HSE06 predicts that hafnium-site silicon complexed with hafnium-site titanium in monoclinic hafnium oxide (ground-state structure at each charge state q) (remark: the supercell may bias an open shell's anisotropy; its two charges lie on unlike sites or axes; it may have changed its form; not checked against measurements) has a (0/-1) charge transition level above the VBM at -2% biaxial strain in the (001) plane of 4.014 eV.
HSE06 gives oxygen-site fluorine complexed with aluminum-site zinc in α-alumina (ground-state structure at each charge state q) (remark: the supercell may bias an open shell's anisotropy; it may have changed its form; not checked against measurements) a (+1/0) charge transition level above the VBM at -2% biaxial strain in the (001) plane of 0.531 eV.